Calculated properties

fcc-Rh(111)/melt-quenched-TaN/fcc-Rh(111) stack with a barrier of about 5 Å, lowest total energy of 3 small trial structures, bottom layer first, close-packed directions parallel, both leads aligned with one another
functional: RPBE
remark: the same calculation in r2SCAN missed its lab check; a learned potential made the glass
rigid work of separation at the weakest rigid cut: 2.91 J m-2
work of separation with relaxation, at the weakest rigid cut: 2.74 J m-2
rigid W_sep of the interface between lower Rh and TaN: 4.86 J m-2
W_sep (rigid), TaN to upper Rh: 4.16 J m-2

Ru(hcp)(0001) / a-Ti2ON, about 10 Å, melt-quenched / Ru(hcp)(0001), lowest-energy structure of 3 small-cell samples, stack written from bottom to top, close-packed directions parallel
functional: PBEsol
remark: the same calculation in r2SCAN missed its lab check; a learned potential made the glass; the film is partly ordered
rigid work of separation at the weakest rigid cut: 3.80 J m-2
work of separation with relaxation, at the weakest rigid cut: 1.75 J m-2
rigid W_sep of the interface between lower Ru and Ti2ON: 5.04 J m-2
W_sep (rigid), Ti2ON to upper Ru: 4.83 J m-2

cubic NbC (space group Fm-3m), cleavage fracture on (110) planes, cleaved between atomic layers 1.58 Å apart, each surface terminated by both Nb and C
functional: r2SCAN+rVV10 on r2SCAN geometries
remark: not checked against measurements; r2SCAN probably overstates the clean faces' magnetism
rigid W_sep (both faces together, unrelaxed): 8.00 J m-2
ideal cleavage strength (rigid separation, estimated at the opening where the r2SCAN stress peaks): 49.9 GPa

CsCl-type NiAl(110) / about 10 Å of melt-quenched Ta2N / CsCl-type NiAl(110) junction, lowest-energy structure of 3 small-cell samples, stack written from bottom to top, close-packed directions parallel
functional: r2SCAN
remark: this method missed its lab check; a learned potential made the glass; the film is partly ordered
rigid work of separation at the weakest rigid cut: 3.29 J m-2
work of separation with relaxation, at the weakest rigid cut: 2.47 J m-2
rigid work of separation (between the lower NiAl and the Ta2N): 3.95 J/m²
rigid work of separation (between the Ta2N and the upper NiAl): 3.29 J/m²

L12 Al3Sc(111) / about 5 Å of melt-quenched TaN / L12 Al3Sc(111) junction, lowest total energy of 3 small trial structures, bottom layer first, close-packed directions parallel, both leads aligned with one another
functional: r2SCAN
remark: this method missed its lab check; a learned potential made the glass; the film has reacted with the leads
rigid work of separation at the weakest rigid cut: 2.66 J m-2
rigid work of separation (between the lower Al3Sc and the TaN): 4.37 J/m²
rigid work of separation (between the TaN and the upper Al3Sc): 4.52 J/m²

rhombohedral NbLiO3 (space group R3c), cleavage fracture on (11-20) planes, LiNbO3-type structure, a corrugated cut whose sides interlock by 0.73 Å, with O outermost on both sides
functional: r2SCAN+rVV10 on r2SCAN geometries
remark: not checked against measurements; this cut was chosen for its relaxed work, and a flat one may break fewer bonds
rigid W_sep (both faces together, unrelaxed): 4.46 J m-2
ideal cleavage strength (rigid separation, estimated at the opening where the r2SCAN stress peaks): 28.1 GPa

the C11b WSi2(110) / about 10 Å of melt-quenched TaN / C11b WSi2(110) junction, the lowest in energy of 3 small samples, listed from the bottom up, close-packed rows parallel
functional: RPBE
remark: the same calculation in r2SCAN missed its lab check; a learned potential made the glass
rigid work of separation at the weakest rigid cut: 3.43 J m-2
work of separation with relaxation, at the weakest rigid cut: 2.71 J m-2
rigid work of separation (between the lower WSi2 and the TaN): 3.91 J/m²
rigid work of separation (between the TaN and the upper WSi2): 3.43 J/m²

the C11b WSi2(110) / about 10 Å of melt-quenched TiN / C11b WSi2(110) junction, mean of 3 small samples, listed from the bottom up, close-packed rows parallel
functional: r2SCAN
remark: this method missed its lab check; a learned potential made the glass
rigid work of separation at the weakest rigid cut: 3.26 J m-2
work of separation with relaxation, at the weakest rigid cut: 2.31 J m-2

CsCl-type NiAl(110) / about 10 Å of melt-quenched W2N / CsCl-type NiAl(110) junction, lowest-energy structure of 3 small-cell samples, stack written from bottom to top, close-packed directions parallel
functional: PBEsol
remark: the same calculation in r2SCAN missed its lab check; a learned potential made the glass; the film has reacted with the leads
rigid work of separation at the weakest rigid cut: 3.33 J m-2
work of separation with relaxation, at the weakest rigid cut: 2.12 J m-2
rigid work of separation (between the lower NiAl and the W2N): 3.33 J/m²
rigid work of separation (between the W2N and the upper NiAl): 4.45 J/m²

cubic TiC (space group Fm-3m), cleavage fracture on (311) planes, complementary C- and Ti-terminated surfaces, initial interplanar distance 0.65 Å at the cleavage plane
functional: PBEsol on rescaled r2SCAN geometries
remark: not checked against measurements; may be of another magnetic state
rigid W_sep (both faces together, unrelaxed): 8.98 J m-2
ideal cleavage strength (rigid separation, estimated at the opening where the r2SCAN stress peaks): 52.6 GPa

hexagonal Si3N4 (space group P63/m), cleavage fracture on (11-20) planes, β-Si3N4 structure, cleaved with one atomic layer's atoms divided between the two surfaces, both N-terminated
functional: r2SCAN
remark: not checked against measurements; this cut was chosen for its relaxed work, and a flat one may break fewer bonds
rigid W_sep (both faces together, unrelaxed): 7.78 J m-2
peak tensile stress in unrelaxed cleavage: 60.0 GPa
displacement jump at peak traction: 0.45 Å
ideal work of separation per severed bond (no relaxation): 4.65 eV

Ru(hcp)(0001) / a-TiN, about 5 Å, melt-quenched / Ru(hcp)(0001), lowest-energy structure of 3 small-cell samples, stack written from bottom to top, close-packed directions parallel
functional: RPBE
remark: the same calculation in r2SCAN missed its lab check; a learned potential made the glass; the film has reacted with the leads
rigid work of separation at the weakest rigid cut: 3.44 J m-2
work of separation with relaxation, at the weakest rigid cut: 2.46 J m-2
rigid W_sep of the interface between lower Ru and TiN: 3.44 J m-2
W_sep (rigid), TiN to upper Ru: 3.97 J m-2